Formula, Space group, Case, Functional, Remark, Electron work function [eV], observed
TaNbS₂Te₂, -, freestanding sheet, HSE06 hybrid DFT, doubtful, 5.31, -
CuSnO2, P4mm, "sheet, 3 layers", PBE+D3(BJ), doubtful, 5.14, -
HfAl, -, "(11-20) film, about 8 Å thick, with Mg for the outermost Al", DFT (PBE), -, 3.34, -
IrPt₄, I4/m, "(001) face, 7.9-Å-thick slab", DFT (PBE), -, 5.60, -
gamma-molybdenum monocarbide, -, "(11-20) face, 4.3-Å-thick slab", DFT (PBE), -, 4.21, MoC (phase not stated): work function 3.8 eV
dibarium nitride, R-3m, "(11-20) face, 8.1-Å-thick slab", r2SCAN+D3(BJ)+SOC, -, 1.84, -
WMoN₂, P-3m1, "(10-10) face, 7.3-Å-thick slab", r2SCAN meta-GGA, -, 4.49, -
TiSi, Cmmm, "(100) surface, 3.6 Å film", DFT (PBE), -, 3.73, -
MgAg₂La, Fm-3m, "(110) face, 7.6-Å-thick slab", r2SCAN+D4, -, 2.87, -
Al₃Ag, Pm-3m, "(111) face, 11.6-Å-thick slab", DFT (PBE), -, 3.99, -
Au₂Ag, P-3m1, "(11-20) face, 4.3-Å-thick slab", DFT (PBEsol), -, 4.93, -
lanthanum, -, "film with its surfaces parallel to the (0001) planes, with a thickness of about 9 Å", DFT (PBEsol), -, 3.19, -